Calculated properties

With DFT (PBEsol), we obtain for polar orthorhombic (Pca21) HfO2 with Sr on 6.25% of the cation sites and Ta on 12.5% of the cation sites (stress-free, one quasi-random Hf26Ta4Sr2O64 cell, single domain, axis 1 the long one and 3 along the polarization as counted from fluorite) (remark: not checked against measurements) a piezoelectric tensor component e<sub>33</sub> of -1.09 C/m2, a piezoelectric tensor component e<sub>31</sub> of -1.95 C/m2, a piezoelectric tensor component e<sub>32</sub> of -1.56 C/m2, a piezoelectric tensor component e<sub>15</sub> of -0.17 C/m2 and a piezoelectric tensor component e<sub>24</sub> of 0.84 C/m2.
With harmonic transition-state theory on optB88-vdW//rev-vdW-DF2, we obtain for SiH<sub>2</sub>I<sub>2</sub>(ad) → SiH<sub>2</sub>I(ad) + I(ad) on Ni-terminated δ-Ni<sub>2</sub>Si(100) (axis lengths b < a < c) with Ni precoverage 22.9 nm⁻² (1.05 nm² cell) (remark: the same calculation in rev-vdW-DF2 missed its lab check on clean surfaces' barriers; it may split as it lands; the saddle is mainly another motion than the bond's breaking; further bonds break past the saddle) a log10 k<sub>fwd</sub> (s⁻¹) at 200 °C of 12.1, a log10 k<sub>fwd</sub> (s⁻¹) at 300 °C of 12.2 and a log10 k<sub>fwd</sub> (s⁻¹) at 400 °C of 12.2.
With binary-encounter-Bethe (BEB) theory on G0W0 levels//ωB97X-D3(BJ), we obtain for gaseous VEtCl3 (name: trichloro(ethyl)vanadium) (remark: not checked against measurements) a maximum total ionisation cross section by electron impact of 19.6 Å² and an electron energy E<sub>max</sub> at peak ionization cross section of 72 eV.
Calculations on an O atom (neighbours Ga at 1.82 Å (which has 4 O), Zn at 1.93 Å (3 O), Zn at 1.95 Å (4 O); 3.51 Å from the defect) at an O vacancy holding one H (charge 0; as H on metal; the missing O was bonded to 4 Zn; nearest metals Zn at 2.0 Å, Zn at 2.0 Å, Zn at 2.1 Å, Zn at 2.3 Å and Zn at 3.5 Å) in amorphous Ga-Zn oxide (Ga:Zn = 1:5) with DFT (r2SCAN) (remark: a learned potential made the glass; it may ionize in a larger cell; this form is never the stable one in HSE06) yield a s-orbital spin population in the atom's PAW sphere of 0.007 electrons and a p spin population ρ<sub>p</sub> inside the atom's PAW sphere of 0.048 electrons.